Computed values

| Crystal | Symmetry | Case | Theory | Remark | ΔBE(Zn 2p) vs. defect-free bulk [eV] |
|---|---|---|---|---|---|
| monoclinic InGaZnO$_4$ | #10 | nearest-neighbor $\mathrm{Si_{Ga}}$–$\mathrm{Zn_{Ga}}$ pair, Ga and Zn ordered in rows, charge 0, atom: Zn with 5 O at 1.98 to 2.22 Å, part of the defect | PBEsol ΔSCF on r2SCAN geometries | such values missed their lab check, which had only other elements | -0.05 |